Within r2SCAN+rVV10, Ca₃BN₂I₃ [R32] is found to have a distance to the convex hull of 0.0 meV atom⁻¹, an energy of cohesion of 4.64 eV atom⁻¹, a density of 3.65 g/cc and an E_form (SOC) of -1.637 eV atom⁻¹.